| compound | theory | remark | radius of the largest interstitial hole, to the nearest nucleus [Å] |
|---|---|---|---|
| asymmetric 33.6° grain boundary (-2 -13 5)/(-3 -3 2) (Σ33) in fcc Ir | DFT-r2SCAN | - | 2.22 |
| Σ77 (8-23)[11-2] symmetric tilt grain boundary in bcc W | DFT-r2SCAN | - | 2.31 |
| asymmetric 50.1° grain boundary (2 -3 0)/(-2 8 -7) (Σ39) in CsCl-type RhAl | DFT-r2SCAN | - | 2.22 |
| Σ5 (310)[001] symmetric tilt grain boundary in diamond-cubic C | DFT-r2SCAN | - | 1.65 |
| Σ3 (111)[1-10] symmetric tilt grain boundary in diamond-cubic Ge | DFT-r2SCAN | - | 2.63 |
| Σ5 (740)//(810) asymmetric [001] tilt boundary in fcc Al | DFT-r2SCAN | - | 2.31 |
| (118)[1-10] symmetric tilt boundary of C11b-MoSi2 | DFT-r2SCAN | - | 2.03 |
| Σ85 (920)[001] symmetric tilt grain boundary in fcc Rh | DFT-r2SCAN | - | 2.33 |
| Σ3 (111)[1-10] symmetric tilt grain boundary in L12 Al3Sc | DFT-r2SCAN | - | 2.04 |
| the (-301) twin boundary in monoclinic HfO2 | DFT-r2SCAN | a lower structure may exist | 2.55 |
| Σ3 (111)[1-10] symmetric tilt grain boundary in rock-salt TiC | DFT-r2SCAN | - | 1.87 |
| (10-15) symmetric tilt boundary about the [1-210] axis in hexagonal close-packed Re | DFT-r2SCAN | may depend on the cell's size | 2.04 |